First-principles data

According to PBEsol, Mg1 Pd6 Zn5 (Cmmm, #65) has a V/N of 13.9 Å³ per atom. According to PBEsol, C2 V1 W1 (Imm2, #44) has a V/N of 9.7 Å³ per atom. At the PBEsol level, SiGeC2 (Cm) shows a V/N of 11.1 Å³ per atom. At the r2SCAN level, Ag3 Co2 Cu4 In1 (Amm2, #38) shows a V/N of 14.2 Å³ per atom. At the rev-vdW-DF2 level, Hf2 S3 Se5 Ta2 (Pm, #6) shows a V/N of 22.2 Å³ per atom. At the HSE06 level, Hg4 S1 Te6 Zn3 (Cm, #8) shows a V/N of 31.0 Å³ per atom. At the PBEsol level, Ga3Al2N3P2 (R3m) shows a V/N of 14.4 Å³ per atom. At the PBEsol level, Cl4 Sr1 (P-1, #2) shows a V/N of 28.8 Å³ per atom. According to MACE-MPA-0 (machine-learned potential), Sc2AsTe (C2/m) has a V/N of 23.0 Å³ per atom. At the EAM (force field) level, Fe2 Mo1 Pt3 (P4/mmm, #123) shows a V/N of 13.8 Å³ per atom. According to PET-OMat-S (machine-learned potential), KLi2As (R-3m) has a V/N of 24.3 Å³ per atom. At the PBEsol level, Lu1 Ni1 Pb1 (P-62m, #189) shows a V/N of 19.4 Å³ per atom. At the r2SCAN level, As1 Be2 P3 Si2 (C2, #5) shows a V/N of 17.2 Å³ per atom. According to PET-OMat-S (machine-learned potential), Ge4 Ti6 Zr1 (R-3m, #166) has a V/N of 16.7 Å³ per atom. According to MS-PBEl, Au4 Cd4 In1 Sn3 (P-43m, #215) has a V/N of 23.2 Å³ per atom. According to SevenNet-0 (machine-learned potential), Ba2 Cu1 O8 P2 (C2/m, #12) (remark: not the ground state) has a V/N of 16.7 Å³ per atom. At the MACE-MPA-0 (machine-learned potential) level, Ca1 O8 P2 Sr2 (R-3m, #166) shows a V/N of 12.9 Å³ per atom. At the r2SCAN level, Cu1 Ru2 Sc3 (P4/mmm, #123) shows a V/N of 16.5 Å³ per atom. At the HISS+SOC level, As1 P1 Ru2 Y1 (Fmm2, #42) shows a V/N of 16.0 Å³ per atom. According to PET-OMat-S (machine-learned potential), Co1 Cu2 Zr1 (I4/mmm, #139) has a V/N of 13.8 Å³ per atom. According to MACE-MPA-0+D3(BJ) (machine-learned potential), Ag1 Au1 B2 O4 (C2, #5) has a V/N of 12.9 Å³ per atom. According to MACE-MPA-0+D3(BJ) (machine-learned potential), Ga1 O5 Sr1 Ta1 (C2/c, #15) has a V/N of 13.9 Å³ per atom. According to PET-MAD-S 1.6 (machine-learned potential), As1 Cu1 Pd6 (I4/mmm, #139) has a V/N of 14.4 Å³ per atom. At the PBEsol level, Pd5 Yb1 (P6/mmm, #191) shows a V/N of 17.1 Å³ per atom.